{"compound": "Bi2MgTe4", "space_group": "R-3m", "method": "HSE06 with spin-orbit coupling", "computed band gap Eg [eV]": 0.1}